Computed values

A missing O atom (v_O) in tetragonal MgSb2O4 (P42/mbc, no. 135) (site 8h at 0.13 0.4 0, in the growth that favours it most) was studied in r2SCAN with HSE06 band edges (remark: further charges may be stable), where its ΔHf (EF = E_VBM + Eg/2) equals 1.70 eV.

Within r2SCAN with HSE06 band edges, B on Zr's site in ZrO2 (Pca21) is found to have a number of singly occupied orbitals in the +3 charge state of 0.00, a number of singly occupied orbitals in the +2 charge state of 1, a number of singly occupied orbitals in the +1 charge state of 0.00 and a number of singly occupied orbitals in the -1 charge state of 0.00.

Antisite Se on the Cd sublattice (Se_Cd) in orthorhombic ordered Cd0.25Zn0.75Se (Amm2, no. 38) was studied in DD-RSH-CAM (remark: further charges may be stable), where its (2+/+) charge transition level above the VBM equals 0.42 eV, its (2+/+) charge transition level below the CBM equals 2.19 eV, its (+/0) charge transition level above the VBM equals 0.74 eV, its (+/0) charge transition level below the CBM equals 1.87 eV, its (0/2-) charge transition level above the VBM equals 2.12 eV and its (0/2-) charge transition level below the CBM equals 0.49 eV.

monoclinic bismuth antimonide (BiSb2) (Cm, no. 8) was studied in r2SCAN+rVV10, where its area-normalized exfoliation energy equals 25.4 meV/Å^2, its energy cost per atom of exfoliating a layer equals 212 meV/atom and its rigid-layer exfoliation energy equals 33.6 meV/Å^2.

A Br-for-S substitution (Br_S) in monoclinic Al4(P2S6)3 (C2, no. 5) (site 4c at 0.08 0.02 0.76) was studied in DD-RSH-CAM, where its (+/0) charge transition level above the VBM equals 2.25 eV, its (+/0) charge transition level below the CBM equals 1.45 eV, its (0/-) charge transition level above the VBM equals 2.27 eV and its (0/-) charge transition level below the CBM equals 1.44 eV.

Within r2SCAN meta-GGA, a dilute Al dopant in CaBe2Ge2-type SrPd2Sb2 (remark: it replaces Sb) is found to have an enthalpy of solution at saturation of 0.55 eV and a solute misfit volume of -10.4 Å³ per solute atom.

Within r2SCAN meta-GGA, a (0 0 1) slab of tetragonal Sc5Co4Ni intermetallic (P4/mmm, no. 123) (terminated by Sc over Co and, on the other side, terminated by Ni over Sc) is found to have an average surface energy of 1.93 J/m2 and a mean tensile surface stress τ (in-plane average) of 0.7 N/m.

A (0 0 1) slab of tetragonal strontium rhodium oxide (Sr2RhO4) (I41/acd, no. 142) (terminated by O over Sr) was studied in r2SCAN meta-GGA, where its specific surface energy equals 0.67 J/m2.

Within r2SCAN meta-GGA, a dilute Al dopant in orthorhombic titanium boride (Ti3B4) (Immm, no. 71) (remark: it replaces Ti; with a chemical potential of -0.26 eV for the replaced atom) is found to have an enthalpy of dissolution of the solute from its elemental form of 1.55 eV.

An Y-for-Cd substitution (Y_Cd) in tetragonal silver cadmium oxide (Ag2CdO4) (I41/a, no. 88) (in equilibrium with the phases into which the crystal would decompose) was studied in r2SCAN with HSE06 band edges (remark: further charges may be stable), where its ΔHf (EF = E_VBM + Eg/2) equals -0.88 eV.

A (0 1 -1) slab of triclinic CdC12N2H10Br2 (P-1, no. 2) (terminated by H over Br) was studied in r2SCAN+rVV10, where its specific surface energy equals 0.15 J/m2.

Within r2SCAN with HSE06 band edges, Cl on O's site in Y3ScO6 (Ia-3) (in the growth that favours it most) is found to have a ΔHf (EF = E_VBM + Eg/2) of 0.02 eV.

Within HSE06 hybrid DFT, the complex formed by a N interstitial and a Sn-for-Hf substitution (N_i–Sn_Hf) in monoclinic HfO2 (P21/c, no. 14) (remark: N_i(-3) can rearrange into a lower defect; the host may rearrange around N_i(-3); N_i can rearrange into a lower defect) is found to have a complex binding energy (Sn_Hf (q = 0) + N_i (q = -3) ⇌ (Sn_Hf-N_i) (q = -3), positive if bound) of 0.17 eV.

A (11-20) slab of hexagonal scandium iron antimonide (Sc6FeSb2) (P-62m, no. 189) (terminated by 2 Sc over FeSb2 and, on the other side, terminated by Sc over 2 Sc) was studied in r2SCAN meta-GGA, where its average surface energy equals 1.10 J/m2 and its mean tensile surface stress τ (in-plane average) equals 1.0 N/m.

Li on Si's site in alpha-Si3N4 (P31c) (site 6c at 0.08 0.51 0) was studied in r2SCAN with HSE06 band edges, where its (3+/2+) charge transition level above the VBM equals 0.08 eV, its (3+/2+) charge transition level below the CBM equals 6.05 eV, its (0/-) charge transition level above the VBM equals 1.14 eV, its (0/-) charge transition level below the CBM equals 4.99 eV, its (2-/3-) charge transition level above the VBM equals 2.88 eV and its (2-/3-) charge transition level below the CBM equals 3.25 eV.

Within r2SCAN+U, a (1 1 0) slab of tetragonal tungsten molybdenum oxide (WMo2O6) (P42/mnm, no. 136) (terminated by O over 2 O) is found to have a specific surface energy of 1.37 J/m2.